compound, system, method, remark, result
aqueous cleavage of the Si-O bond of Si(CH3)3-OSi(OH)3 (a cluster model of a silylated oxide or low-k film) by water (helped by F⁻), "microsolvated by 3 additional H2O, c(etchant) = 1 mol/L, direct path without an adduct", ωB97M-V/C-PCM//B3LYP-D4, this method missed its lab check, "relative Gibbs energy of the pre-reactive complex (25 °C, separated reactants as zero) 8.9 kJ/mol; Gibbs energy of the transition state relative to the separated reactants (Si-O forms, Si-O breaks and H transfer, 25 °C) 111.1 kJ/mol; ΔGPC relative to isolated reactants (T = 25 °C) 19.5 kJ/mol"
the gas-phase dissociative electron attachment e⁻ + tBu-dad → (CH3)3CNCHCNC(CH3)3 + H⁻, "parent molecule: 1,4-di-tert-butyl-1,4-diazabutadiene", PBE0-D3(BJ)//ωB97X-D3(BJ), not checked against measurements, minimum energy thermochemically required for the reaction at 0 K 3.21 eV